DFT results

## Tb-Pt-Sn compound TbPt2Sn (P63/mmc, No. 194)
r2SCAN results
interband ε2 (0.5 eV): 36
interband ε2 (0.75 eV): 23
interband ε2 (1 eV): 38
interband ε2 (1.25 eV): 25
interband ε2 (1.5 eV): 15
interband ε2 (2 eV): 10

## Ca-Al-Sn compound Ca2AlSn (P21/m, No. 11)
r2SCAN results
interband ε2 (3 eV): 12
interband ε2 (5 eV): 6.4

## La-Mg-In compound La4Mg3In (R-3m, No. 166)
r2SCAN results
interband ε2 (0.5 eV): 39
interband ε2 (0.75 eV): 25
interband ε2 (1 eV): 39
interband ε2 (1.25 eV): 33
interband ε2 (1.5 eV): 28
interband ε2 (2 eV): 20

## Ni3B (I-4)
r2SCAN results
interband ε2 (3 eV): 11
interband ε2 (5 eV): 7.6

## Sr3Ge5 (P-62m)
r2SCAN results
interband ε2 (3 eV): 11
interband ε2 (5 eV): 6.5

## Y3Mg2Au3 (P63/mcm)
r2SCAN results
interband ε2 (3 eV): 8.3
interband ε2 (5 eV): 6.1

## Zr3Ru2Ga4 (C2/m)
r2SCAN results
interband ε2 (3 eV): 15
interband ε2 (5 eV): 9.5

## Rh-Au-Al compound Rh2AuAl (P4/mmm, No. 123)
r2SCAN results
interband ε2 (0.5 eV): 50
interband ε2 (0.75 eV): 33
interband ε2 (1 eV): 24
interband ε2 (1.25 eV): 21
interband ε2 (1.5 eV): 21
interband ε2 (2 eV): 18

## Ir-Ag-Zn compound IrAgZn2 (P4/mmm, No. 123)
r2SCAN results
interband ε2 (3 eV): 9.5
interband ε2 (5 eV): 8.9

## Mg8RhGe2 (C2/m)
r2SCAN results
interband ε2 (3 eV): 19
interband ε2 (5 eV): 4.3

## Ag-In-Bi compound Ag2In2Bi (P4/mbm, No. 127)
r2SCAN results
interband ε2 (3 eV): 8.4
interband ε2 (5 eV): 2.4

## Nb-W-Mo compound NbW4Mo3 (Pmmm, No. 47)
r2SCAN results
interband ε2 (3 eV): 23
interband ε2 (5 eV): 25

## scandium tantalum carbide (ScTaC2) (R-3m, No. 166)
r2SCAN results
interband ε2 (3 eV): 10
interband ε2 (5 eV): 9.7

## Ti-Ni-Cu compound Ti2Ni5Cu (I4/mmm, No. 139)
r2SCAN results
interband ε2 (0.5 eV): 12
interband ε2 (0.75 eV): 14
interband ε2 (1 eV): 18
interband ε2 (1.25 eV): 31
interband ε2 (1.5 eV): 42
interband ε2 (2 eV): 53

## Ag6ZnIn2 (P42/mnm)
r2SCAN results
interband ε2 (0.5 eV): 64
interband ε2 (0.75 eV): 25
interband ε2 (1 eV): 14
interband ε2 (1.25 eV): 15
interband ε2 (1.5 eV): 16
interband ε2 (2 eV): 9.9

## ordered LaIr2Sb1.5As0.5 (P-4m2, No. 115)
r2SCAN results
interband ε2 (3 eV): 11
interband ε2 (5 eV): 8.9